DFT results

Task: estimate the BLYP result for the Ni3Fe (100) surface (P4/nmm) (4.9 Å film).
Answer: net magnetic moment 1.21 μB/atom